First-principles data

| formula | symmetry | system | method | remark | result |
|---|---|---|---|---|---|
| CaBiSbO6 | P312 | - | GGA-PBEsol | - | volume 14.0 Å³ per atom |
| monoclinic La<sub>2</sub>Ag<sub>2</sub>Al<sub>3</sub> | C2/m, No. 12 | nickel substitutional on aluminum (Ni<sub>Al</sub>) (5-fold site), 1 of 12 replaced | LDA | doubtful: it includes the strain energy of another functional's geometry | substitution energy 0.53 eV |
| tetragonal ordered Mg<sub>0.2</sub>Cd<sub>0.8</sub>Se | I-4, No. 82 | - | HISS | - | calculated smallest direct gap 2.271 eV; hole mass (harmonic mean over directions) 0.347 m_e |
| rhombohedral Zr<sub>2</sub>Ti<sub>2</sub>VC<sub>5</sub> | R-3m, No. 166 | silicon substitutional on carbon (Si<sub>C</sub>) (next to 3 Ti and 3 Zr), 1 of 20 replaced | PET-OMAD-S (machine-learned potential) | - | substitution energy 2.81 eV |
| Pb<sub>2</sub>CdO<sub>2</sub>I<sub>2</sub> | - | nitrogen substitutional on oxygen (N<sub>O</sub>) in a sheet, 1 of 10 replaced | GGA-PBEsol | - | ionization potential 5.53 eV |
| Sc8Se3S4 | C2/m | neutral Se interstitial, 30-atom cell, from the pure elements | r²SCAN | - | formation energy -3.81 eV |
| rock-salt hafnium nitride | Fm-3m, No. 225 | cadmium substitutional on hafnium (Cd<sub>Hf</sub>), with 3.7% cadmium | MS1 | - | density of states within about 0.4 eV of the Fermi level 0.266 states/eV per atom |
| monoclinic Ti<sub>2</sub>Co<sub>3</sub>NiSi<sub>2</sub>Ge<sub>2</sub> | C2, No. 5 | - | PET-OMat-S (machine-learned potential) | - | transverse speed of sound in a polycrystal 2.962 km/s; elastic Debye temperature 416.4 K |